Computed values

formula	case	theory	remark	result
heavily sulfur-doped germanium (Fd-3m, 3.12% of sites substituted, 1.4×10²¹ cm⁻³)	neutral dopants in a periodic supercell, undoped r2SCAN lattice parameters, without SOC, CBM taken at L	TASK on r2SCAN geometries	not checked against measurements; its carriers are neither clearly free nor bound	undoped-host Γ-valley offset EΓ − Ec -0.077 eV; CBM-referenced energy of the pristine host's conduction valley at 0.81 of the Γ→X path 0.439 eV
amorphous HfAl₂O₅ network	one triplet O2 molecule	transition-state theory on r2SCAN on r2SCAN+rVV10 geometries	not checked against measurements; a learned potential made the glass; the search can miss sites where the gas takes an electron or reacts; for the intact gas, which may also react with the glass; uncertain by an order of magnitude or more; a real film may be far more permeable; in some cells the gas is partly an ion, which semilocal DFT favours, or the barrier is only a lower bound for its path, or a lower path may be missing, or some of the gas's spin passes to the glass, or one of the path's saddles is unconfirmed, so the barrier may be too low, or what the saddle joins is unconfirmed, or the top is approximate, as no saddle converged, or another electronic state may be lower	log10 permeability in mol/(m s Pa) at 25 °C (dilute-gas limit, median of 5 cells) -80.7; log10 permeability in mol/(m s Pa) at 200 °C (dilute-gas limit, median of 5 cells) -56.7; log10 permeability in mol/(m s Pa) at 400 °C (dilute-gas limit, median of 5 cells) -44.5
m-zirconia	substitutional Ta on the Zr site paired with substitutional N on the O site, charge state -1, 4-fold coordinated O site, C1 symmetry	r²SCAN	-	bond length r(N–Ta) in the defect centre 2.083 Å; net spin magnetic moment 1 μB
the reaction Al(CH3)3* → Al(CH3)2* + CH3* on Al/Ni-terminated NiAl(110) precovered with 7.5 CH3 per nm²	0.94 nm² cell	harmonic transition-state theory on rev-vdW-DF2	this method missed its lab check on clean surfaces' barriers; the layer rearranges into a higher form than its reference, and a lower one may exist; an adsorbed state may be short-lived; the layer rearranges into a lower form than its reference; the layer has a lower arrangement that the search missed; the barrier may be too high, as the path starts above the reactants' lowest state; the saddle has no imaginary mode on a rigid slab	log10 of the reverse reaction rate per site in s⁻¹ at unit coverages and 300 °C 3.7